{"formula": "Ti₂NiIr", "sg": "Fmmm, #69", "xc": "DFT-r2SCAN", "principal component of the electric field gradient at the nickel site [×10²¹ V/m²]": -2.60, "quadrupole asymmetry parameter for nickel": 0.24, "absolute value of eQV_zz/h at the nickel nucleus [MHz]": 10.2, "highest Ni NQR frequency [MHz]": 5.14}
{"formula": "U₂Am₃O₁₀", "sg": "C2/m, #12", "xc": "r²SCAN+U", "plasma energy ħω_p [eV]": 1.02, "Fermi-surface rms average of vF [×10⁵ m/s]": 1.08, "ρλ [×10⁻¹⁶ Ω m²]": 55.9, "minimum plasma energy ħω_p [eV]": 0.69, "highest plasma frequency ωp in any direction [eV]": 1.36, "electrical resistivity times electron mean free path (ρ·λ) for transport along the best axis [×10⁻¹⁶ Ω m²]": 35.7}
{"formula": "BaY₃F₁₁", "sg": "Pmma, #51", "xc": "r²SCAN with spin–orbit coupling", "r2SCAN+SOC band gap [eV]": 6.50}
{"formula": "Mn₃Cr₉S₁₆", "sg": "R3m, #160", "xc": "DFT-r2SCAN", "cell volume per atom [Å^3/atom]": 18}
{"formula": "C₅H₁₁CuNO₇S", "sg": "P2₁, #4", "xc": "r²SCAN+rVV10", "average QTAIM atomic volume of N [Å3]": 9.7, "average QTAIM atomic volume of H [Å3]": 3.3, "average QTAIM atomic volume of Cu [Å3]": 9.5, "average QTAIM atomic volume of C [Å3]": 6.5, "average QTAIM atomic volume of O [Å3]": 16.7, "average QTAIM atomic volume of S [Å3]": 26.8}
{"formula": "Y₄Mg₃Ni", "sg": "P4/mmm, #123", "xc": "DFT-r2SCAN", "plasma energy ħω_p [eV]": 3.44, "Fermi-surface rms average of vF [×10⁵ m/s]": 3.81, "ρλ [×10⁻¹⁶ Ω m²]": 17.4, "minimum plasma energy ħω_p [eV]": 3.39, "highest plasma frequency ωp in any direction [eV]": 3.47, "electrical resistivity times electron mean free path (ρ·λ) for transport along the best axis [×10⁻¹⁶ Ω m²]": 17.2}
{"formula": "ZrMn₂Ga₄", "sg": "I4/mmm, #139", "xc": "DFT-r2SCAN", "logarithmic volume derivative of the magnetic moment": 1.05, "incompressibility K [GPa]": 96.3}
{"formula": "SrNiP", "sg": "P2₁3, #198", "xc": "DFT-r2SCAN", "remark": "metallic, and in good metals electrons carry most of the heat", "Pugh ratio (K/G)": 2.23, "longitudinal acoustic velocity [km/s]": 5.15, "S-wave velocity VS [km/s]": 2.73, "mean sound speed [km/s]": 3.05, "Debye temp. [K]": 337, "lower limit of lattice thermal conductivity [W/(m K)]": 0.82}